Q: What does r2SCAN-D4/SMD//B3LYP-D4 with no outer waters give for the aqueous conversion of [Y(H3SiO4)(H2O)7]²⁺ (dodecahedral, singlet, ligand bound by 1 O, protonated at O ×3) to [Y(H3SiO4)(H2O)6]²⁺ (capped trigonal prismatic, singlet, ligand bound by 1 O, protonated at O ×3) (balanced by liquid water; ligand, in any protonation state: silicate) (remark: not checked against measurements)?
A: The ΔG° at 25 °C is 8.4 kJ mol⁻¹.

Task: estimate the r2SCAN-D4/SMD//B3LYP-D4 with no outer waters result for the aqueous conversion of [VOF3(H2O)]⁻ (distorted trigonal bipyramidal, doublet) to [VOF3(H2O)2]⁻ (octahedral, doublet) (balancing H2O in the liquid state) (remark: not checked against measurements).
Answer: ΔG° at 25 °C 11.8 kJ mol⁻¹

Task: estimate the ωB97M-V/SMD//B3LYP-D4 with no outer waters result for the aqueous conversion of [Ce(C2H4NO2)(OH)(H2O)5]⁺ (distorted dodecahedral, doublet, ligand bound by 1 amine N and 1 carboxyl O) to [Ce(C2H4NO2)(OH)(H2O)4]⁺ (pentagonal bipyramidal, doublet, ligand bound by 1 amine N and 1 carboxyl O) (balanced by liquid water; ligand, in any protonation state: glycinate) (remark: not checked against measurements).
Answer: ΔG° at 25 °C 1.5 kJ mol⁻¹

Q: What does LC-ωPBE-D3(BJ)/SMD//B3LYP-D4 with no outer waters give for the aqueous conversion of [La(NO3)(H2O)7]²⁺ (square antiprismatic, singlet, ligand bound by 1 O) to [La(NO3)(H2O)6]²⁺ (dodecahedral, singlet, ligand bound by 2 O) (balanced by liquid water; ligand, in any protonation state: nitrate) (remark: not checked against measurements)?
A: The ΔG° at 25 °C is -10.7 kJ mol⁻¹.

Q: What does LC-ωPBE-D3(BJ)/SMD//B3LYP-D4 with no outer waters give for the aqueous conversion of [MoCl2(OH)4]²⁻ (octahedral, triplet) to [MoOCl2(OH)2]²⁻ (trigonal bipyramidal, triplet) (balancing H2O in the liquid state) (remark: not checked against measurements)?
A: The ΔG° at 25 °C is 15.5 kJ mol⁻¹.

Q: What does r2SCAN-D4/SMD//B3LYP-D4 with no outer waters give for the aqueous conversion of [Co(C2H7NO)2(H2O)2]²⁺ (octahedral, quartet, ligand bound by 2 alcohol OH and 2 amine N, protonated at coordinated alcohol O ×2) to [Co(C2H7NO)2(H2O)3]²⁺ (octahedral, quartet, ligand bound by 1 alcohol OH and 2 amine N, protonated at alcohol O and coordinated alcohol O) (balanced by liquid water; ligand, in any protonation state: ethanolamine) (remark: not checked against measurements)?
A: The ΔG° at 25 °C is 18.0 kJ mol⁻¹.

Task: estimate the LC-ωPBE-D3(BJ)/SMD//B3LYP-D4 with no outer waters result for the aqueous conversion of [Zr(CH3O3S)(OH)3(H2O)2] (distorted octahedral, singlet, ligand bound by 1 sulfuryl O) to [Zr(CH3O3S)(OH)3(H2O)3] (capped octahedral, singlet, ligand bound by 1 sulfuryl O) (balanced by liquid water; ligand, in any protonation state: methanesulfonate) (remark: not checked against measurements).
Answer: ΔG° at 25 °C 28.5 kJ mol⁻¹

Task: estimate the r2SCAN-D4/SMD//B3LYP-D4 with no outer waters result for the aqueous conversion of [Cu(C3H4N2)(H2O)2]⁺ (distorted T-shaped, singlet, ligand bound by 1 ring N, protonated at ring N) to [Cu(C3H4N2)(H2O)3]⁺ (tetrahedral, singlet, ligand bound by 1 ring N, protonated at ring N) (balanced by liquid water; ligand, in any protonation state: imidazole) (remark: not checked against measurements).
Answer: ΔG° at 25 °C 6.4 kJ mol⁻¹